ordered BaAg$_2$Hf$_{0.5}$Zr$_{0.5}$O$_4$ (P-1); DFT-PBEsol; mixing energy relative to BaAg$_2$HfO$_4$ and BaAg$_2$ZrO$_4$ in the C2/m structure: -0.161 meV atom⁻¹